Calculated properties

compound & system & functional & remark & result \\
\hline
bare W(110) & reaction [C6H5N]H* + Mo(NMe2)4 → [C6H5N]Mo(NMe2)3* + HNMe2 (Mo(NMe2)4 = tetrakis(dimethylamido)molybdenum) at a full inhibitor layer of aniline (bound by aniline → C6H6N* + ½ H2; 2.7 per nm²), 1.48 nm² cell & r2SCAN+rVV10 & - & reacting H-N distance at the transition state (shorter of two) 1.24 Å; reacting H-N distance at the transition state (longer of two) 1.38 Å; reacting Mo-N distance at the transition state (shorter of two) 2.30 Å; reacting Mo-N distance at the transition state (longer of two) 2.37 Å \\
amorphous SiO$_2$ surface with an OH density of 4.1 nm⁻² & reaction O-H* + Ta(NtBu)(NMe2)3 → O-Ta(NtBu)(NMe2)2* + HNMe2 (Ta(NtBu)(NMe2)3 = (tert-butylimido)tris(dimethylamido)tantalum) at a full inhibitor layer of (dimethylamino)trimethylsilane (bound by SiMe3(NMe2) + H* → SiC3H9* + C2H7N; 2.8 per nm²), less one molecule per cell,, slab cell with a surface area of 1.45 nm² & r2SCAN+rVV10 & includes a rearrangement of the surface; one patch of a glass that a learned potential made; the slab has a lower form & reacting H-N distance at the transition state 1.25 Å; reacting Ta-O distance at the transition state 3.82 Å; reacting O-H distance at the transition state 1.25 Å; reacting Ta-N distance at the transition state 2.13 Å \\